r²SCAN+rVV10 predicts that the reaction O-[C3H9Si]* + Mo(NMe2)4 → O-Mo(NMe2)3* + [C3H9Si]NMe2 (Mo(NMe2)4 = tetrakis(dimethylamido)molybdenum) at a full inhibitor layer of (dimethylamino)trimethylsilane (bound by SiMe3(NMe2) + H* → SiC3H9* + C2H7N; 2.8 per nm²), less one molecule per cell, on OH-terminated amorphous SiO2 (4.1 OH nm⁻²) (1.45 nm² cell) (remark: not checked against measurements; from a constrained structure, not a true saddle; one patch of a glass that a learned potential made; the slab has a lower form) has an apparent activation energy relative to the separated reactants of 1.47 eV and an activation energy Ea referenced to the adsorbed state of 2.17 eV.